slab model of the orthorhombic Pca21 ZrO2 (001) surface (free-standing, 2 cation layers), top and bottom surfaces each with 2 adsorbed H2O per 27 Å² cell, polar direction c; HSE06 on r2SCAN+rVV10 geometries (remark: not checked against measurements; it may have no barrier to the lower form; sensitive to the arrangement of H; only metastable; the k-mesh can miss a band edge); electron affinity (from the bulk band edge, polarization's positive face) 0.94 eV; electron affinity (from the bulk band edge, polarization's negative face) 1.25 eV
a free-standing (100) film of 6 cation layers cut from polar orthorhombic (Pca21) Hf0.5Zr0.5O2, polar axis c, Hf and Zr in alternate planes, with 1 × (3 O replaced by 2 N) on each face per 26 Å² cell; one-shot HSE06 on r2SCAN+rVV10 orbitals and geometries (remark: not checked against measurements; the k-mesh can miss a band edge); electron affinity (polarization's positive face) 3.22 eV